Relaxed structures from a DFT study of the etch step *Pt + *OH + HCl(g) → *Pt-Cl + H2O(g) (HCl turning OH into H2O; once the site has reacted with 1 HCl) on Pt(111), with a quarter layer of O in fcc hollows (2×2)

They can include metastable forms and reference structures, such as a clean host or a free molecule. Learned potentials proposed many of the starting structures, and made any amorphous part.

A slab (Cl2O3Pt64), relaxed in r2SCAN+rVV10 with the first 32 atoms held:
69
Lattice="11.1024 0 0 -5.5512 9.615 0 0 0 25" pbc="T T F"
Pt 0 1.603 6
Pt 2.776 1.603 6
Pt 5.551 1.603 6
Pt 8.327 1.603 6
Pt -1.388 4.006 6
Pt 1.388 4.006 6
Pt 4.163 4.006 6
Pt 6.939 4.006 6
Pt -2.776 6.41 6
Pt 0 6.41 6
Pt 2.776 6.41 6
Pt 5.551 6.41 6
Pt -4.163 8.814 6
Pt -1.388 8.814 6
Pt 1.388 8.814 6
Pt 4.163 8.814 6
Pt 1.388 0.801 8.266
Pt 4.163 0.801 8.266
Pt 6.939 0.801 8.266
Pt 9.715 0.801 8.266
Pt 0 3.205 8.266
Pt 2.776 3.205 8.266
Pt 5.551 3.205 8.266
Pt 8.327 3.205 8.266
Pt -1.388 5.609 8.266
Pt 1.388 5.609 8.266
Pt 4.163 5.609 8.266
Pt 6.939 5.609 8.266
Pt -2.776 8.012 8.266
Pt 0 8.012 8.266
Pt 2.776 8.012 8.266
Pt 5.551 8.012 8.266
Pt 2.783 0.005 10.497
Pt 11.095 0.004 10.502
Pt 4.162 2.411 10.522
Pt 9.711 2.398 10.501
Pt 0.001 4.808 10.479
Pt 2.779 4.8 10.502
Pt 5.541 4.8 10.526
Pt 8.32 4.807 10.501
Pt 1.383 7.217 10.502
Pt 6.939 7.203 10.502
Pt 0.006 9.61 10.522
Pt 2.764 9.61 10.526
Pt 1.384 2.369 10.577
Pt 6.939 2.404 10.604
Pt -1.42 7.226 10.577
Pt 4.193 7.228 10.577
Pt -4.167 8.812 12.741
Pt 2.696 1.636 12.84
Pt 5.595 1.628 12.847
Pt -1.372 4.016 12.758
Pt 1.357 4.044 12.791
Pt 4.131 4.02 12.833
Pt 0.017 6.364 12.791
Pt 2.725 6.381 12.769
Pt 5.488 6.45 12.841
Pt -1.398 8.728 12.839
Pt 4.167 8.74 12.84
Pt 1.384 8.779 12.833
Pt 8.281 1.642 12.856
Pt 0.061 1.654 12.854
Pt 6.95 3.946 12.855
Pt -2.701 6.437 12.854
O 4.146 0.791 13.955
O 9.723 0.802 13.97
O 6.944 5.615 13.97
Cl 3.987 4.102 15.111
Cl 1.384 8.606 15.11
